Computed values

| crystal | symmetry | system | theory | remark | result |
|---|---|---|---|---|---|
| SiC | - | H interstitial migration, 3C, +1 charge state | CCSD(T) embedded in RPA+ | this method missed its lab check | migration barrier (in all three dimensions) 0.60 eV |
| Mo | Im-3m | Cu migration by the vacancy mechanism, bcc, on Mo's site, paired with a vacancy of Mo | DFT (r2SCAN) | - | migration barrier (in all three dimensions) 1.45 eV; top of the highest hop in which the guest moves 0.60 eV; activation energy of diffusion 4.33 eV; vacancy formation energy 3.07 eV; solute-vacancy binding energy (positive if they attract) 0.19 eV |
| tungsten sulfide (WS2) | P63/mmc, #194 | Co interstitial migration, bulk 2H, neutral, unpaired electrons: 1 | DFT (r2SCAN) | - | migration barrier (within the (0 0 1) plane) 1.02 eV |
| magnesium oxide (MgO) | - | As interstitial migration, rock-salt, +3 charge state | DFT (r2SCAN) | this method missed its lab check | migration barrier (in all three dimensions) 1.90 eV |
| hafnium zirconium oxide (HfZrO4) | Pc, #7 | Br interstitial migration, ordered ferroelectric, -1 charge state | hybrid DFT (HSE06) | In r2SCAN a form with the displaced host atom further from the guest, or the host further rearranged, lies up to 0.6 eV below the lowest compact form | migration barrier (along [1 0 0]) 1.13 eV |
| indium oxide (In2O3) | Ia-3, #206 | Zn interstitial migration, bixbyite, +2 charge state | DFT (r2SCAN) | - | migration barrier (in all three dimensions) 0.45 eV |
| aluminum oxide (Al2O3) | - | migration of the N_O–Vac_O pair, corundum, -1 charge state | RPA+ on HSE06's orbitals | At the highest saddle the closed shell isn't the lowest electronic state; this method missed its lab check | migration barrier (in all three dimensions) 5.36 eV |
| AlAs | - | Mg migration by the interstitial mechanism, zinc-blende, charge +2 | RPA+ on r2SCAN's orbitals | - | migration barrier (in all three dimensions) 1.06 eV |
| BN | - | Au interstitial migration, zinc-blende, -1 charge state | DFT (r2SCAN) | this method missed its lab check | migration barrier (in all three dimensions) 5.45 eV |
| Li4Ta3NbO12 | R3 | Li migration by the vacancy mechanism, charge: 1, path: the easiest | HSE06 on a learned potential's paths | - | migration barrier 1.22 eV |
| yttrium oxide (Y2O3) | - | Li interstitial migration, bixbyite, +1 charge state | hybrid DFT (HSE06) | this method missed its lab check | migration barrier (in all three dimensions) 0.87 eV |
| Rb2NiF6 | Fm-3m | Rb migration by the interstitial mechanism, charge: 1, path: the easiest | HSE06 on a learned potential's paths | - | migration barrier 1.80 eV |
| copper oxide (Cu2O) | Pn-3m, #224 | Ga interstitial migration, cuprite, +1 charge state | DFT (r2SCAN) | - | migration barrier (in all three dimensions) 0.58 eV |
| gallium nitride (GaN) | - | Ca interstitial migration, wurtzite, +2 charge state | DFT (r2SCAN) | this method missed its lab check | migration barrier (within the (0 0 1) plane) 1.31 eV |
| Ge | Fd-3m, #227 | Li interstitial migration, diamond-cubic, +1 charge state | DFT (r2SCAN) | - | migration barrier (in all three dimensions) 0.47 eV |
| hafnium oxide (HfO2) | - | migration of the Zr_Hf–Vac_Hf pair, monoclinic, -4 charge state | DFT (r2SCAN) | this method missed its lab check | migration barrier (along [0 0 1]) 3.15 eV |
| tungsten selenide (WSe2) | - | C interstitial migration, bulk 2H, neutral | DFT (r2SCAN) | this method missed its lab check | migration barrier (within the (0 0 1) plane) 1.81 eV |
| zinc selenide (ZnSe) | - | Hf interstitial migration, zinc-blende, +4 charge state | hybrid DFT (HSE06) | In r2SCAN a form with the displaced host atom further from the guest, or the host further rearranged, lies up to 0.1 eV below the lowest compact form; this method missed its lab check | migration barrier (in all three dimensions) 0.94 eV |
| Sc3GeS2 | P-3m1, #164 | S vacancy hopping, path: the easiest | r2SCAN on a learned potential's paths | - | migration barrier 2.70 eV |
| lithium tantalum oxide (LiTaO3) | R3c, #161 | Ti interstitial migration, rhombohedral, +4 charge state | hybrid DFT (HSE06) | - | migration barrier (in all three dimensions) 3.40 eV |
| gallium aluminum phosphide (GaAlP2) | I-42d, #122 | Al interstitial migration, ion charge: 3, path: the easiest | r2SCAN on a learned potential's paths | - | migration barrier 1.29 eV |
| zinc telluride (ZnTe) | - | migration of the Ga_Zn–Vac_Zn pair, zinc-blende, -1 charge state | DFT (r2SCAN) | this method missed its lab check | migration barrier (in all three dimensions) 1.64 eV |
| GeO2 | P3121, #152 | Ta interstitial migration, α-quartz, +2 charge state, unpaired electrons: 1 | DFT (r2SCAN) | In r2SCAN a form with the displaced host atom further from the guest, or the host further rearranged, lies up to 0.3 eV below the lowest compact form | migration barrier (along [0 0 1]) 0.91 eV |
| gallium arsenide (GaAs) | F-43m, #216 | Ru interstitial migration, zinc-blende, neutral, unpaired electrons: 2 | DFT (r2SCAN) | The search reached its limit of time before it had tried every likely hop, so a lower path is likelier than usual | migration barrier (in all three dimensions) 0.88 eV |
| YOF | R-3m, #166 | La interstitial migration, rhombohedral, +3 charge state | hybrid DFT (HSE06) | In r2SCAN the search met a form with two or more host atoms on other elements' sites, 3.7 eV under the path's top | migration barrier (within the (0 0 1) plane) 3.98 eV |
| cadmium zinc selenide (CdZn7Se8) | F-43m, #216 | Zn vacancy hopping, ion charge: 2, path: the easiest | r2SCAN on a learned potential's paths | - | migration barrier 1.22 eV |
| CaF2 | - | O migration by the vacancy mechanism, fluorite-type, on F's site, paired with a vacancy of F, charge 0 | RPA+ on HSE06's orbitals | this method missed its lab check | migration barrier (in all three dimensions) 1.02 eV |
| strontium chloride (SrCl2) | - | Sr vacancy hopping, fluorite-type, -2 charge state | RPA+ on HSE06's orbitals | not checked against measurements | migration barrier (one hop, over the shortest distance, 4.95 Å) 1.68 eV |
| Rh | Fm-3m, #225 | migration of the Pd_Rh–Vac_Rh pair, fcc | DFT (r2SCAN) | - | migration barrier (in all three dimensions) 1.87 eV; top of the highest hop in which the guest moves 1.47 eV; activation energy of diffusion 3.58 eV; vacancy formation energy 1.81 eV; solute-vacancy binding energy (positive if they attract) 0.10 eV |
| strontium ruthenium oxide (Sr2RuO5) | Pnma, #62 | Sr vacancy hopping, ion charge: 2, path: the easiest | HSE06 on a learned potential's paths | - | migration barrier 0.85 eV |
| aluminum nitride (AlN) | - | Br interstitial migration, wurtzite, +1 charge state | DFT (r2SCAN) | In r2SCAN another form that isn't compact lies up to 0.2 eV below the one that the barrier counts from; this method missed its lab check | migration barrier (in all three dimensions) 1.67 eV |
| indium phosphide (InP) | - | Mg interstitial migration, zinc-blende, +2 charge state | CCSD(T) embedded in RPA+ | The region's orbitals weren't clearly set apart from the rest in both structures, so the two regions may not be alike | migration barrier (in all three dimensions) 0.98 eV |